Calculated properties

gaseous Y(OMe)2, name: dimethoxoyttrium by ωB97X-D3(BJ) -> Hirshfeld charge on the Y atom 0.62 e, Hirshfeld charge on each methoxo ligand -0.31 e, Hirshfeld spin population on the Y atom 0.97, Hirshfeld spin population on each methoxo ligand 0.02